Simulation summary

compound; system; functional; remark; shortest Si–Si bond length [Å]; length of the longest silicon–silicon bond [Å]; Si–In bond length to the adsorbate [Å]
bare (100)-oriented silicon surface with asymmetric dimers in a primitive (2×2) pattern; "surface Si atom (bonded to 3 Si, and to In of the adsorbate; 0.1 Å below the adsorbate-free surface's top heavy atom) beside intact adsorbed InMe3, adsorbate coverage of 0.85 per nm²"; r²SCAN+rVV10; at best metastable, as a reacted form is lower; 2.31; 2.38; 2.83